Simulation summary

NaLiPbBr₄ [Imma] by r2SCAN+rVV10 shifted to the HSE06 gap -> n(0) 1.94, electronic part of the relative permittivity (εel) 3.75, refractive index at 589 nm 2.00, birefringence in the long-wavelength limit 0.019, birefringence value (Δn) at λ = 589 nm 0.023, Abbe number 19
Ca₂AlVO₆ [P2₁/c] by r2SCAN shifted to the HSE06 gap -> n(0) 2.33, electronic part of the relative permittivity (εel) 5.45, refractive index at 589 nm 2.52, birefringence in the long-wavelength limit 0.010, birefringence value (Δn) at λ = 589 nm 0.014, Abbe number 8.4
V₃O₂F₅ [Immm] by r2SCAN+U shifted to the HSE06 gap -> n(0) 1.64, electronic part of the relative permittivity (εel) 2.68, refractive index at 589 nm 1.68, birefringence in the long-wavelength limit 0.164, birefringence value (Δn) at λ = 589 nm 0.199, direct absorption onset at α = 1 μm⁻¹ 3.03 eV
Na₂UTaO₆ [P4mm] by r2SCAN+U shifted to the HSE06 gap -> n(0) 1.96, electronic part of the relative permittivity (εel) 3.84, refractive index at 589 nm 2.00, birefringence in the long-wavelength limit 0.007, birefringence value (Δn) at λ = 589 nm 0.005, Abbe number 29
Cs₃La₂TbS₆ [C2/m] by r2SCAN+rVV10 shifted to the HSE06 gap -> n(0) 2.15, electronic part of the relative permittivity (εel) 4.63, refractive index at 589 nm 2.25, birefringence in the long-wavelength limit 0.071, birefringence value (Δn) at λ = 589 nm 0.089, Abbe number 15
Mg2OSe [Pmmn] by r2SCAN shifted to the HSE06 gap -> n(0) 2.18, electronic part of the relative permittivity (εel) 4.76, refractive index at 589 nm 2.26, birefringence in the long-wavelength limit 0.070, birefringence value (Δn) at λ = 589 nm 0.083, Abbe number 21
Cs₄AgAuAs₂ [C2/m] by r2SCAN+rVV10 shifted to the HSE06 gap -> n(0) 2.63, electronic part of the relative permittivity (εel) 6.91, refractive index at 589 nm 3.39, birefringence in the long-wavelength limit 0.465, birefringence value (Δn) at λ = 589 nm 1.358, direct absorption onset at α = 1 μm⁻¹ 1.74 eV
Gd₂(CN₂)NI [Cmmm] by r2SCAN shifted to the HSE06 gap -> n(0) 2.33, electronic part of the relative permittivity (εel) 5.43, refractive index at 589 nm 2.43, birefringence in the long-wavelength limit 0.148, birefringence value (Δn) at λ = 589 nm 0.157, direct absorption onset at α = 1 μm⁻¹ 3.34 eV
Na₂CdSiS₄ [I-4] by r2SCAN shifted to the HSE06 gap -> n(0) 2.03, electronic part of the relative permittivity (εel) 4.14, refractive index at 589 nm 2.11, birefringence in the long-wavelength limit 0.028, birefringence value (Δn) at λ = 589 nm 0.026, Abbe number 20
Ba₃NpO₆ [C2/m] by r2SCAN shifted to the HSE06 gap -> n(0) 1.95, electronic part of the relative permittivity (εel) 3.78, refractive index at 589 nm 1.98, birefringence in the long-wavelength limit 0.025, birefringence value (Δn) at λ = 589 nm 0.027, Abbe number 35
RbLaMnWO6 [P21] by r2SCAN+U shifted to the HSE06 gap -> n(0) 2.14, electronic part of the relative permittivity (εel) 4.57, refractive index at 589 nm 2.21, birefringence in the long-wavelength limit 0.051, birefringence value (Δn) at λ = 589 nm 0.068, Abbe number 20
SbCl₅ [P6₃/mmc] by r2SCAN+rVV10 shifted to the HSE06 gap -> n(0) 1.80, electronic part of the relative permittivity (εel) 3.23, refractive index at 589 nm 1.85, birefringence in the long-wavelength limit 0.059, birefringence value (Δn) at λ = 589 nm 0.071, Abbe number 20
TlBi(SO4)2 [R-3] by r2SCAN shifted to the HSE06 gap -> n(0) 1.82, electronic part of the relative permittivity (εel) 3.31, refractive index at 589 nm 1.85, birefringence in the long-wavelength limit 0.014, birefringence value (Δn) at λ = 589 nm 0.016, Abbe number 36
Cs2SeBr2Cl4 [I4/mmm] by r2SCAN+rVV10 shifted to the HSE06 gap -> n(0) 2.15, electronic part of the relative permittivity (εel) 4.62, refractive index at 589 nm 2.33, birefringence in the long-wavelength limit 0.181, birefringence value (Δn) at λ = 589 nm 0.297, Abbe number 7.3
K2YPuO6 [Fm-3m] by r2SCAN shifted to the HSE06 gap -> n(0) 2.12, electronic part of the relative permittivity (εel) 4.51, refractive index at 589 nm 2.26, Abbe number 9.2, direct absorption onset at α = 1 μm⁻¹ 3.19 eV, theoretical excess of the optical onset over the energy gap 0.03 eV
KNaZrS₃ [C2/c] by r2SCAN+rVV10 shifted to the HSE06 gap -> n(0) 2.17, electronic part of the relative permittivity (εel) 4.69, refractive index at 589 nm 2.31, birefringence in the long-wavelength limit 0.183, birefringence value (Δn) at λ = 589 nm 0.227, Abbe number 9.3
ZnInAlTe2Se2 [P1] by r2SCAN+rVV10 shifted to the HSE06 gap -> n(0) 2.70, electronic part of the relative permittivity (εel) 7.31, refractive index at 589 nm 3.06, birefringence in the long-wavelength limit 0.063, birefringence value (Δn) at λ = 589 nm 0.194, direct absorption onset at α = 1 μm⁻¹ 2.25 eV
Rb₃(O₂)F₂ [Immm] by r2SCAN shifted to the HSE06 gap -> n(0) 1.45, electronic part of the relative permittivity (εel) 2.09, refractive index at 589 nm 1.45, birefringence in the long-wavelength limit 0.087, birefringence value (Δn) at λ = 589 nm 0.093, Abbe number 65
C₁₈H₁₄N₈ [P-1] by r2SCAN+rVV10 shifted to the HSE06 gap -> n(0) 1.83, electronic part of the relative permittivity (εel) 3.34, refractive index at 589 nm 1.89, birefringence in the long-wavelength limit 0.365, birefringence value (Δn) at λ = 589 nm 0.434, Abbe number 17
NaSbBr₄ [C2] by r2SCAN+rVV10 shifted to the HSE06 gap -> n(0) 2.14, electronic part of the relative permittivity (εel) 4.60, refractive index at 589 nm 2.28, birefringence in the long-wavelength limit 0.102, birefringence value (Δn) at λ = 589 nm 0.122, Abbe number 11
K₂PbBr₄ [Cmmm] by r2SCAN shifted to the HSE06 gap+SOC -> n(0) 1.82, electronic part of the relative permittivity (εel) 3.31, refractive index at 589 nm 1.89, birefringence in the long-wavelength limit 0.052, birefringence value (Δn) at λ = 589 nm 0.065, Abbe number 15
BaCa₂In₆O₁₂ [P-6] by r2SCAN shifted to the HSE06 gap -> n(0) 1.99, electronic part of the relative permittivity (εel) 3.95, refractive index at 589 nm 2.03, birefringence in the long-wavelength limit 0.020, birefringence value (Δn) at λ = 589 nm 0.019, Abbe number 29
CrPO₄·H₂O [C2/c] by r2SCAN+U shifted to the HSE06 gap -> n(0) 1.76, electronic part of the relative permittivity (εel) 3.08, refractive index at 589 nm 1.78, birefringence in the long-wavelength limit 0.124, birefringence value (Δn) at λ = 589 nm 0.131, Abbe number 43
Ta₉O₂₁(PO₄) [I-4] by r2SCAN shifted to the HSE06 gap -> n(0) 2.04, electronic part of the relative permittivity (εel) 4.15, refractive index at 589 nm 2.09, birefringence in the long-wavelength limit 0.048, birefringence value (Δn) at λ = 589 nm 0.052, Abbe number 28
Tl₃YPu₂S₆ [C2/m] by r2SCAN+rVV10 shifted to the HSE06 gap -> n(0) 2.49, electronic part of the relative permittivity (εel) 6.22, refractive index at 589 nm 2.65, birefringence in the long-wavelength limit 0.057, birefringence value (Δn) at λ = 589 nm 0.115, direct absorption onset at α = 1 μm⁻¹ 2.51 eV
SrCaH₂Cl₂ [P4mm] by r2SCAN shifted to the HSE06 gap -> n(0) 1.84, electronic part of the relative permittivity (εel) 3.40, refractive index at 589 nm 1.88, birefringence in the long-wavelength limit 0.002, birefringence value (Δn) at λ = 589 nm 0.000, Abbe number 34
C₂₆H₃₄N₂O₄S₄ [P-1] by r2SCAN+rVV10 shifted to the HSE06 gap -> n(0) 1.99, electronic part of the relative permittivity (εel) 3.95, refractive index at 589 nm 2.30, birefringence in the long-wavelength limit 0.613, birefringence value (Δn) at λ = 589 nm 1.988, direct absorption onset at α = 1 μm⁻¹ 1.86 eV
C₁₂H₁₇Cl₂NO₄ [P-1] by r2SCAN+rVV10 shifted to the HSE06 gap -> n(0) 1.75, electronic part of the relative permittivity (εel) 3.07, refractive index at 589 nm 1.87, birefringence in the long-wavelength limit 0.415, birefringence value (Δn) at λ = 589 nm 0.596, direct absorption onset at α = 1 μm⁻¹ 2.31 eV
Cs₂PbGeBr₆ [Fm-3m] by r2SCAN+rVV10 shifted to the HSE06 gap -> n(0) 2.31, electronic part of the relative permittivity (εel) 5.32, refractive index at 589 nm 2.63, direct absorption onset at α = 1 μm⁻¹ 1.53 eV, theoretical excess of the optical onset over the energy gap 0.03 eV, direct absorption onset at α = 10 μm⁻¹ 2.43 eV
CsSmSiS4 [P212121] by r2SCAN+rVV10 shifted to the HSE06 gap -> n(0) 2.14, electronic part of the relative permittivity (εel) 4.60, refractive index at 589 nm 2.22, birefringence in the long-wavelength limit 0.057, birefringence value (Δn) at λ = 589 nm 0.070, Abbe number 21
Cu₂ZrTeSeS [C2/m] by r2SCAN shifted to the HSE06 gap -> n(0) 3.33, electronic part of the relative permittivity (εel) 11.1, refractive index at 589 nm 3.47, birefringence in the long-wavelength limit 0.661, birefringence value (Δn) at λ = 589 nm 0.800, direct absorption onset at α = 1 μm⁻¹ 0.84 eV
paracostibite (CoSbS) by r2SCAN shifted to the HSE06 gap -> n(0) 4.29, electronic part of the relative permittivity (εel) 18.4, refractive index at 589 nm 5.59, birefringence in the long-wavelength limit 0.360, birefringence value (Δn) at λ = 589 nm 0.632, direct absorption onset at α = 1 μm⁻¹ 1.24 eV